| compound | system | method | average interatomic distance in the bonds that stretch [Å] |
|---|---|---|---|
| α-cristobalite SiO2(101) with 4.9 single silanols per nm² | band of the Si-O stretch of OH bonded to Si (mixed with the bend of OH bonded to Si; motion of the slab's own bonds; 5 modes per cell) at the reacting site before the step Hf-O-H* + AlMe3 → Hf-O-AlMe2* + CH4 (earlier: HfCl4 binds at O-H and loses Cl as HCl, then H2O replaces the grafted group's Cl with OH, releasing HCl (three times)), 1.6 nm² cell | GGA-PBEsol | 1.632 |